Computed values

- Ga vacancy point defect near the junction of GaN(0001) and Al<sub>0.5</sub>Ga<sub>0.5</sub>N lattice-coherent with it in the plane, interface 2: N-polar GaN(000-1) in contact with Al<sub>0.5</sub>Ga<sub>0.5</sub>N, site 3.5 Å into Al<sub>0.5</sub>Ga<sub>0.5</sub>N with 4 N neighbours: HSE06 (remark: one site in one model; a metastable level; the defect moves or rebonds away from this site; this method missed its lab check) transition level above valence band of GaN (+3/+2) 0.86 eV, transition level below conduction band of GaN (+3/+2) 2.35 eV, transition level above valence band of Al0.5Ga0.5N (+3/+2) 1.27 eV, transition level below conduction band of Al0.5Ga0.5N (+3/+2) 2.88 eV
- nitrogen vacancy with added hydrogen near the interface of pseudomorphic Al<sub>0.25</sub>Ga<sub>0.75</sub>N on GaN(0001), 1.0 Å into the Al0.25Ga0.75N from interface 1, the Ga face, (0001), of GaN against Al0.25Ga0.75N: TASK (remark: one site in one model; a metastable level in HSE06; the passivant doesn't stay bonded at the defect; its depth differs with its charge; the same calculation in HSE06 missed its lab check) transition level above valence band of GaN (+4/+3) 0.20 eV